Computed values

crystal & method & remark & electron barrier [eV] & hole barrier [eV] \\
\hline
NbRh$_{3}$(111)/MgPSe$_{3}$(0001) interface & r2SCAN+rVV10 with HSE06 band edges & this method failed a lab check: a barrier's change between two metals on one substrate & 1.61 & 1.40 \\
P6/mmm ZrB2(10-11) on P-4m2 AlInP2(112) [zincblende (110)] & r2SCAN+rVV10 with HSE06 band edges & this method failed a lab check: a barrier's change between two metals on one substrate & 0.86 & 1.33 \\